Computed values

With the study of adsorption in the RPA (on RPBE's orbitals and r2SCAN's structures), we obtain for the (100) AuBiAs surface (P2₁3) (sites: 1) a RPA adsorption energy of O of 1.15 eV, an OOH adsorption energy (RPA) of 3.68 eV and a ΔE_O* − ΔE_OOH* at the RPA level of -2.53 eV.
With RPA, on RPBE's structures, we obtain for the (110) Pt₄Ag₅ surface (I4/mmm) (sites: 1) a RPA adsorption energy of O of 1.44 eV.
With RPA, on RPBE's structures, we obtain for the (0001) SrPd₆Ga₄ surface (P6̄m2) (sites: 1) a RPA adsorption energy of O of -0.85 eV, a CO adsorption energy (RPA) of -0.94 eV and a ΔE_O* − ΔE_CO* at the RPA level of 0.09 eV.
Calculations on the (112̄0) LuMgCuAs₂ surface (P3m1) (sites: 1) with the study of adsorption in the RPA (on RPBE's orbitals and r2SCAN's structures) yield a RPA adsorption energy of O of -0.27 eV.
Calculations on the (001) ScRhSi surface (Pnma) with RPA, on RPBE's structures yield a RPA adsorption energy of O of -2.51 eV.
With RPA, on RPBE's structures, we obtain for the (001) YPt₅As surface (P4/mmm) (sites: 1) a RPA adsorption energy of O of 1.89 eV.
With RPA, on RPBE's structures, we obtain for the (0001) surface of LaRh3PtB (P6/mmm) (sites: 1) a RPA adsorption energy of O of -0.06 eV, a CO adsorption energy (RPA) of -1.72 eV and a ΔE_O* − ΔE_CO* at the RPA level of 1.66 eV.
Calculations on the (101̄1) CaBe₂P₂ surface (P3̄m1) (sites: 1) with RPA, on RPBE's structures yield a RPA adsorption energy of O of -0.13 eV, a RPA adsorption energy of S of -0.67 eV and an adsorption energy difference (O minus S) in the random phase approximation of 0.54 eV.
Calculations on the (100) LiTi₂O₄ spinel surface (sites: 1) with RPA, on RPBE's structures yield a RPA adsorption energy of O of -1.28 eV.
Calculations on the (101̄0) Pd₂SnSb surface (P6̄m2) (sites: 1) with RPA, on RPBE's structures yield a RPA adsorption energy of O of 1.02 eV, an OH adsorption energy (RPA) of -0.15 eV and a ΔE_O* − ΔE_OH* at the RPA level of 1.17 eV.
With RPA, on RPBE's structures, we obtain for the (001) ZrCd surface (P4/nmm) (sites: 1) a RPA adsorption energy of O of -0.16 eV.